Computed values

When LiLuNiSi in F-43m is calculated with DFT-HSE06, the formation enthalpy is -0.60 eV/atom.
When Th2FeSnN2As2 in P-4m2, No. 115 is calculated with DFT-r2SCAN, the formation enthalpy is -1.06 eV/atom.
We ran MACE-MPA-0 (machine-learned potential) on Ga2GeTe in Pmn21, No. 31 and found that its formation enthalpy is -0.15 eV/atom.
When TaCoCu2Al4 in P4/mmm, No. 123 is calculated with DFT-PBEsol, the formation enthalpy is -0.18 eV/atom.
In the lab, CdSiAs2 (I-42d) shows a formation enthalpy of -74.5 kJ/mol. We ran DFT-r2SCAN on CdSiAs2 in Amm2 (remark: doubtful: it includes the strain energy of another functional's geometry) and found that its formation enthalpy is -0.06 eV/atom.
When Cr5Al in C2/m, No. 12 is calculated with PET-OMat-S (machine-learned potential), the formation enthalpy is -0.03 eV/atom.
When SiGeO4 in I-4, No. 82 is calculated with DFT-PBEsol, the formation enthalpy is -2.19 eV/atom.
When BaSrGeS4 in P21/m is calculated with DFT-r2SCAN, the formation enthalpy is -1.70 eV/atom.
We ran DFT-PBEsol on Y2Pt4ZnPb3 in P-4m2, No. 115 and found that its formation enthalpy is -0.45 eV/atom.
When In2Si2O7 in C2/m is calculated with DFT (LDA) (remark: doubtful: it includes the strain energy of another functional's geometry), the formation enthalpy is -2.55 eV/atom.
When HfMn2Cu in P4/mmm, No. 123 is calculated with PET-OMat-S (machine-learned potential), the formation enthalpy is 0.08 eV/atom.
When GdPd2P2 in I4/mmm, No. 139 is calculated with DFT-HSE06 (remark: doubtful: it includes the strain energy of another functional's geometry), the formation enthalpy is -1.11 eV/atom.
We ran DFT-PBEsol on Mg2Hg2S3Te in R3m, No. 160 and found that its formation enthalpy is -0.61 eV/atom.
When LaPt4CuGa2 in R-3m, No. 166 is calculated with DFT-r2SCAN, the formation enthalpy is -0.79 eV/atom.
We ran MACE-MPA-0 (machine-learned potential) on TaPt in Pm-3m, No. 221 and found that its formation enthalpy is -0.32 eV/atom.
When MnRuSe2 in P-4m2 is calculated with rev-vdW-DF2, the formation enthalpy is -0.22 eV/atom.
We ran optB86b-vdW on Ca2LaInSi in I4mm, No. 107 (remark: doubtful: it includes the strain energy of another functional's geometry) and found that its formation enthalpy is -0.39 eV/atom.
We ran DFT-HSE06 on HfPt2Se5Te in P3m1, No. 156 (remark: doubtful: it includes the strain energy of another functional's geometry) and found that its formation enthalpy is -0.70 eV/atom.
We ran PET-MAD-S 1.6 (machine-learned potential) on GaBi4Se7 in P-3m1, No. 164 (remark: doubtful: it includes the strain energy of another functional's geometry) and found that its formation enthalpy is -0.41 eV/atom.
We ran SevenNet-l3i5 (machine-learned potential) on Nb7Ir in R-3m and found that its formation enthalpy is -0.15 eV/atom.
When Co4Cu3Pd in P-6m2, No. 187 is calculated with MACE-MPA-0 (machine-learned potential), the formation enthalpy is 0.13 eV/atom.
We ran DFT-PBEsol on Y4CPb2 in I4/mmm, No. 139 and found that its formation enthalpy is -0.65 eV/atom.
We ran DFT-HSE06 on SrCu in P63/mmc and found that its formation enthalpy is -0.09 eV/atom.
When Bi6Se5 in C2/m, No. 12 is calculated with GAM, the formation enthalpy is -0.08 eV/atom.
We ran DFT-HSE06 on SrMgCu2As2 in P-3m1, No. 164 (remark: doubtful: it includes the strain energy of another functional's geometry) and found that its formation enthalpy is -0.72 eV/atom.
We ran SG4 on AuSn4P2 in C2/m and found that its formation enthalpy is -0.08 eV/atom.
We ran vdW-DF3-opt2 on SrCaIrRh3 in R3m, No. 160 (remark: doubtful: it includes the strain energy of another functional's geometry) and found that its formation enthalpy is -0.36 eV/atom.
When TaTi2Mo3 in I4/mmm is calculated with PET-MAD-S 1.6 (machine-learned potential), the formation enthalpy is -0.12 eV/atom.
When Mn5Pt2PdNi2 in P4/mmm, No. 123 is calculated with MACE-MPA-0 (machine-learned potential), the formation enthalpy is -0.23 eV/atom.
When MgBe3Te4 in P-43m is calculated with DFT-PBEsol, the formation enthalpy is -0.40 eV/atom.
We ran SevenNet-0 (machine-learned potential) on MnCo2Pt5 in Cmmm and found that its formation enthalpy is -0.12 eV/atom.
When Au2Al2SeS3 in C2, No. 5 is calculated with PBEsol+D3, the formation enthalpy is -0.64 eV/atom.